- As_2O≡Ga• centre near the interface of Al2O3 on Ga-terminated GaAs(001), 0.8 Å into the GaAs from interface 1, the upper cation-terminated (001) face of GaAs against Al2O3, total charge 0, reaction: among the atoms of Ga• + HF, a step that breaks As-Ga, Al-O and F-H and forms Al-F: LC-ωPBE (remark: one path at one site in one model; an end point may not be fully relaxed; not checked against measurements) initial-state energy, EIS, with the lone neutral dangling bond and HF in the gas phase as the energy zero 0.04 eV, energy of the reaction-path end point relative to the neutral dangling bond and HF at infinite separation -1.15 eV
- threefold-coordinated Si atom with one dangling bond and three O neighbours, near the interface between SiO2 and Si(001), 3.1 Å into the amorphous SiO2 from interface 1, total charge 0, reaction: Si• + HF → Si-F + H: DFT (r2SCAN) (remark: one path at one site in one model; not checked against measurements) initial-state energy, EIS, with the lone neutral dangling bond and HF in the gas phase as the energy zero -0.44 eV, transition-state energy, ETS, with the bare neutral dangling bond and HF in the gas phase as the energy zero 0.42 eV, reaction energy from isolated reactants to isolated products -1.13 eV